{"formula": "GeIrTi (010)", "sg": "Pnma", "case": "d_slab = 5.9 Å", "xc": "DFT-r2SCAN", "electron work function [eV]": 4.43}
{"formula": "Cu7Rh", "sg": "Fm-3m", "xc": "SOGGA", "density of states within about 0.4 eV of the Fermi energy [states/eV per atom]": 0.496}